First-principles data

r2SCAN+rVV10 gives a free-standing ZrO$_{2}$ slab (parent phase: polar orthorhombic Pca21, orientation: (101), cation layers: 6) (polar axis c, with 3 H2O taken up on each face and 1 × (H⁺ taken off on the positive face and H⁺ added on the negative face) per 37 Å² cell) (remark: not checked against measurements) a mean bond length ⟨d⟩ between H$_{2}$O and its 1 cation neighbour on the face with negative bound charge of 2.39 Å and an average Bader charge q$_{B}$ of H$_{2}$O attached to 1 cation on the negatively polarised face of 0.00 e.